Simulation summary

* Cs2SrThSe4 (P2/m): r²SCAN+rVV10 barycentre of the filled part of the Se 4p band referenced to the valence band edge E_v -1.18 eV